* β-Si3N4(0001) with 6.0 NH2 and 6.0 NH per nm², band of the wag of NH2 bonded to Hf and Si (one mode per cell) at the reacting site after the step N-H* + Hf(NEtMe)4 → N-Hf(NEtMe)3* + HNEtMe, 1.5 nm² cell: PBEsol (remark: not checked against measurements; the product may have lower forms; rough, from few k-points) I<sub>IR</sub> per cell (in-plane, x + y) 200 km/mol
* non-crystalline InGaZnO<sub>4</sub>, O atom (bonded to 2 Ga and 1 Zn; 2.82 Å from the defect) at an O vacancy holding one H (charge +1; as H on metal; the missing O was bonded to 2 Ga and 1 Zn; nearest metals Ga at 1.9 Å, Zn at 2.4 Å, Ga at 2.9 Å, Ga at 3.0 Å and In at 3.5 Å): r²SCAN (remark: such values missed their lab check; a learned potential made the glass) ¹⁷O C_Q 5.79 MHz, quadrupole asymmetry parameter η 0.34
* hydroxylated m-ZrO<sub>2</sub>(-111) surface (4.5 bridging OH/nm²), reaction C4H9S* + H2 → BuSH + H* at a full inhibitor layer of butanethiol (bound by BuSH + OH* → C4H9S* + H2O; 3.0 per nm²), slab cell with a surface area of 1.33 nm²: r²SCAN+rVV10 (remark: this method missed its lab check on layers' densities and losses; a higher saddle may lie on the way; the reference surface relaxed to a lower form; the surface rearranged as it relaxed) E<sub>TS</sub> − E<sub>IS</sub>, with the adsorbed state as initial state (IS) 0.88 eV, saddle-point energy relative to the isolated reactants 0.76 eV
* C2 on Si-terminated RhSi(011) (MnP prototype, axes b < a < c): RPBE//rev-vdW-DF2 (remark: the same calculation in rev-vdW-DF2 missed its lab check) formation energy ΔE<sub>f</sub> with respect to gaseous CH<sub>4</sub> and H<sub>2</sub> 5.00 eV
* bare monoclinic HfO2(-111), Hf atom (in C9H24HfN3; bonded to 3 N, and to 3 O of the surface) of the adsorbed product of the step Hf(NEtMe)4 → Hf(NEtMe)3* + NEtMe*, coverage 0.76 per nm²: r²SCAN ΔSCF on r²SCAN+rVV10 geometries (remark: not checked against measurements; the product may have lower forms; less sure for a transition metal in a compound) Hf 4f7/2 binding energy shift relative to Hf bonded to 4 N in gas-phase Hf(NEtMe)4 1.04 eV, initial-state part of the Hf 4f7/2 shift (relative to Hf bonded to 4 N in gaseous Hf(NEtMe)4) 1.94 eV, final-state (screening) part of the Hf 4f7/2 shift (relative to Hf bonded to 4 N in gaseous Hf(NEtMe)4) -0.90 eV
* tetragonal MgIn (P4/mmm): RPBE (remark: not checked against measurements) areal ballistic conductance for transport normal to the (001) plane 0.846 ×10¹⁵ S/m², areal ballistic conductance for transport normal to the (100) plane 0.921 ×10¹⁵ S/m², areal ballistic conductance for transport normal to the (110) plane 0.995 ×10¹⁵ S/m², areal ballistic conductance for transport normal to the (101) plane 0.913 ×10¹⁵ S/m², areal ballistic conductance for transport normal to the (111) plane 0.980 ×10¹⁵ S/m², direction-averaged specific Sharvin conductance 0.936 ×10¹⁵ S/m²
* alpha-quartz silicon(IV) oxide, C<sub>i</sub>, charge +1, spin 1/2, about C1 symmetry, nucleus: O with 2 Si at 1.58 to 1.63 Å, 3.67 Å from the atom with the most spin: HSE06 (remark: a lower, rearranged state exists) principal component of A(¹⁷O) with the smallest absolute value -10.2 MHz, ¹⁷O A-tensor eigenvalue of intermediate magnitude -10.3 MHz, largest-magnitude principal value of the ¹⁷O hyperfine tensor -20.2 MHz, core contribution to the ¹⁷O Fermi contact term 2.21 MHz
* tetragonal WSi<sub>2</sub> (tungsten silicide) (I4/mmm), decohesion between adjacent (112) planes, C11b crystal, decohesion between two silicon planes initially 0.67 Å apart: r²SCAN+rVV10 on r²SCAN geometries (remark: not checked against measurements) relaxed W<sub>sep</sub> (1×1 cell, total for the two surfaces) 5.71 J m⁻², rigid decohesion energy (sum over both surfaces, no relaxation) 6.53 J m⁻², peak cohesive stress in unrelaxed cleavage, approximated by the stress at r2SCAN's peak-stress opening 46.8 GPa
* Al_Pt defect 1.0 Å beneath the Si-terminated (011) surface of PtSi, b < a < c setting, Al relaxes off-site: RPBE on rescaled rev-vdW-DF2 geometries (remark: the same calculation in rev-vdW-DF2 missed its lab check on pure metals) energy to replace one platinum atom with aluminum using the elemental solids as reservoirs 1.41 eV, energy of the impurity at this site relative to the same kind of site 4.0 Å deep (negative means more stable here) -0.40 eV
* HCOOH on am-Al<sub>2</sub>O<sub>3</sub> with a surface OH concentration of 7.2×10¹⁴ cm⁻², coverage 0.90 per nm², reacted: split into CHO2 (on Al) and H (on O), 1 O-H bond opened: ωB97M-V//r²SCAN+rVV10 (remark: not checked against measurements; one small patch, and a learned potential made the glass; the surface is metastable, as it has a lower form; other products may be lower) reactive adsorption energy from the gas (negative if exothermic) -1.35 eV
* elementary step cyclo-C5* → CCCCC* on the Ir(111) surface, ring-C5: a ring of bare carbon atoms: harmonic transition-state theory on optB88-vdW//rev-vdW-DF2 (remark: the same calculation in rev-vdW-DF2 missed its lab check on barriers) log10 of the rate constant of the forward reaction in s⁻¹ at 200 °C 11.5, log10 of the rate constant of the forward reaction in s⁻¹ at 300 °C 11.8, log10 of the rate constant of the forward reaction in s⁻¹ at 400 °C 12.0, log10(k<sub>rev</sub>/s⁻¹) at 300 °C -3.7
* the gas-phase dissociative ionization e⁻ + SnMe3(SiCl3) → SnMe2(SiCl3)⁺ + CH3 + 2 e⁻: r²SCAN-D4//ωB97X-D3(BJ) (remark: not checked against measurements) thermochemical onset at 0 K 9.48 eV
* zircon-type hafnium(IV) silicate, v<sub>Si</sub>, charge -3, spin 1/2, about Cs symmetry, nucleus: O with 2 Hf at 2.05 to 2.13 Å and 1 O at 2.22 Å, with the most spin: HSE06 (remark: this charge is never the stable one) a<sub>iso</sub>(¹⁷O) -69.2 MHz, oxygen-17 anisotropic hyperfine constant b, defined by A∥ = a + 2b -130 MHz, nuclear quadrupole coupling constant of ¹⁷O -14.6 MHz, η 0.27, net spin within the atom's Voronoi cell 0.868 electrons, l = 0 projected spin population in the atom's PAW sphere 0.015 electrons
* the aqueous equilibrium [Ti(OH)4(H2O)2] + H4SiO4 ⇌ [Ti(H3SiO4)(OH)3(H2O)2] + H2O, ligand, in any protonation state: silicate: ωB97M-V/SMD//B3LYP-D4 with no outer waters (remark: not checked against measurements, and ωB97M-V/SMD's mean absolute error on binding constants is 8.1 log units) log_10 K (25 °C) 3.7, standard Gibbs free energy of reaction at 25 °C -20.9 kJ/mol
* gaseous RhCl: PBE0-D3(BJ) (remark: spin-orbit coupling is treated only roughly) magnitude of the dipole moment 5.04 D, ε<sub>HOMO</sub> -6.71 eV, computed ε<sub>LUMO</sub> − ε<sub>HOMO</sub> 3.44 eV, ZPE correction to the electronic energy 2.1 kJ/mol, standard entropy S° at 298 K 251 J/(mol K), strongest infrared absorption peak, harmonic wavenumber 357 1/cm
* SiFI(ads) → SiF(ads) + I(ads) on NiSi(010) (Ni/Si termination, b < a < c): r²SCAN+rVV10//rev-vdW-DF2 (remark: the same calculation in rev-vdW-DF2 missed its lab check) activation energy from the adsorbed reactant 0.32 eV